First-principles data

| formula | functional | remark | result |
|---|---|---|---|
| Cl diffusion in bulk hcp Ru | GGA-PBEsol | the same calculation in r2SCAN missed its lab check | E(substitutional Cl) − E(most stable Cl state there) 0.00 eV; ΔE(Cl_Ru–V_Ru) vs. the lowest-energy Cl configuration there 1.57 eV; excess energy of interstitial or interstitialcy Cl over the most favorable Cl state there 3.12 eV |
| diffusive transport of chlorine along the Σ3[1-10](111) symmetric tilt GB in iridium (fcc) | r2SCAN meta-GGA | this method missed its lab check | E(substitutional Cl) − E(most stable Cl state there) 0.63 eV; ΔE(Cl_Ir–V_Ir) vs. the lowest-energy Cl configuration there 0.00 eV |